crystal & symmetry & system & theory & remark & E$_{form}$ [eV/atom] & measured \\
\hline
sphalerite (zinc sulphide) & - & - & r2SCAN & doubtful: it includes the strain energy of another functional's geometry & -0.98 & formation enthalpy = -49.2 kcal/mol (zinc blende, 298 K) \\
ScFe$_3$Pt$_3$P$_4$ & Amm2 & spins ferromagnetic & r2SCAN & doubtful: it includes the strain energy of another functional's geometry & -0.58 & - \\
Hf$_3$InN$_4$ & Pm$\bar{3}$m & - & r2SCAN & - & -1.26 & - \\
V$_6$FeAu & Pm$\bar{3}$ & - & PBE & - & -0.11 & - \\
Cr2Fe2Ni & Fmm2 & - & PBE & - & 0.04 & - \\
Sn$_3$C & Pmn2$_1$ & - & PBEsol & - & 0.58 & - \\
Hg5S4Se & Cm & - & PET-OMat-S (machine-learned potential) & - & -0.14 & - \\
Ag6GaSn & Pmm2 & - & PET-MAD-S 1.6 (machine-learned potential) & - & 0.02 & - \\